Calculated properties

ωB97X-D3(BJ) predicts that the product complex of the gas-phase ligand exchange Hf(N(CH3)2)4 + SiH(CH3)3 → HfH(N(CH3)2)3 + Si(CH3)3(N(CH3)2) (spin multiplicity 1) has an entropy at 298 K and 1 bar relative to the separated reactants of -207.8 J/(mol K) and a total Hirshfeld charge on the first reactant's atoms of 0.02 e.
ωB97X-D3(BJ) predicts that the prereaction complex for gas-phase formation of Sn(CH₃O)₂ and HCl from Sn(CH₃O)Cl and CH₃OH by protonolysis (spin multiplicity 1) has an entropy at 298 K and 1 bar relative to the separated reactants of -151.8 J/(mol K) and a total Hirshfeld charge on the first reactant's atoms of -0.15 e.